Simulation summary

compound & space group & theory & remark & result \\
\hline
intermetallic Au$_2$AgSn$_2$ & P3m1, #156 & PBEsol & - & lowest optical-branch frequency at the BZ center (negative for an imaginary mode) 37.51 cm^-1 \\
NbFeCoSi & F-43m & PBEsol & - & stiffness matrix element C12 204.4 GPa; stiffness matrix element C44 98.46 GPa; largest on-site spin moment 1.113 μ_B; ν$_H$ 0.353; longitudinal sound speed in the polycrystalline material 6.582 km/s; polycrystalline transverse sound velocity 3.136 km/s \\
HfZr$_2$S$_3$Se$_3$ & P3m1, #156 & rev-vdW-DF2 & - & calculated band gap 0.6 eV \\
intermetallic HfRhPtZn & I-4m2, #119 & HSE06 & without LO-TO splitting & highest-frequency Γ mode without LO–TO splitting 190 cm^-1 \\